Formula & Symmetry & Method & Result \\
\hline
BaSn2F10 & C2/c & hybrid DFT (HSE06) & theoretical least direct gap 6.92 eV; theoretical band gap with spin-orbit coupling 6.92 eV; theoretical least direct gap with spin-orbit coupling 6.92 eV \\
NbOIBr₂ & C2 & hybrid DFT (HSE06) & theoretical least direct gap 1.98 eV; theoretical band gap with spin-orbit coupling 1.86 eV; theoretical least direct gap with spin-orbit coupling 1.87 eV \\
SbSe₂ & C2/m & GW (G0W0 from r²SCAN) & theoretical least direct gap 1.44 eV; quasiparticle weight at valence top 0.75; quasiparticle weight at conduction bottom 0.78; theoretical band gap with spin-orbit coupling 1.29 eV; theoretical least direct gap with spin-orbit coupling 1.34 eV \\
Tl2HgTcCl8 & P-1 & hybrid DFT (HSE06) & theoretical least direct gap 2.82 eV \\
TlZrTaO₆ & P4₂nm & hybrid DFT (HSE06) & theoretical least direct gap 3.32 eV; theoretical band gap with spin-orbit coupling 3.34 eV; theoretical least direct gap with spin-orbit coupling 3.34 eV \\
TaRhSn & F-43m & GW (G0W0 from r²SCAN) & theoretical least direct gap 1.81 eV; quasiparticle weight at valence top 0.76; quasiparticle weight at conduction bottom 0.75; theoretical band gap with spin-orbit coupling 1.23 eV; theoretical least direct gap with spin-orbit coupling 1.58 eV \\
LuAgSe2 & P212121 & DFT (r2SCAN) & theoretical least direct gap 1.61 eV \\
KZnSbS₃ & P2₁/m & hybrid DFT (HSE06) & theoretical least direct gap 2.70 eV; theoretical band gap with spin-orbit coupling 2.51 eV; theoretical least direct gap with spin-orbit coupling 2.62 eV \\